Within DFT (r2SCAN), NaSr3BiO6 (R-3c) is found to have a frequency of the highest phonon mode of 601 cm^-1, an average phonon frequency ⟨ω⟩ of 264 cm^-1, a Debye temp. (from avg. phonon frequency) of 506 K, a width of the widest forbidden frequency range between phonon bands of 56 cm^-1, a vibrational zero-point energy of 49.1 meV atom⁻¹ and a c_V(298 K) of 0.396 kJ/(kg K).